r2SCAN+rVV10 gives a surface Ru atom (bonded to 9 Ru, and to O of the adsorbate; 1.2 Å below the adsorbate-free surface's top heavy atom; one of 2 alike) beside reacted O3 (split into O (on Ru) and O2 (on Ru)) on Ru(0001)-p(2×2)-O (θ = 1/4, hcp sites) (coverage 0.99 × 10¹⁴ cm⁻²) (remark: other products may be lower) a shortest bond length Ru-Ru of 2.57 Å, a longest bond length Ru-Ru of 2.73 Å and a bond length Ru-O (to the adsorbate) of 1.97 Å.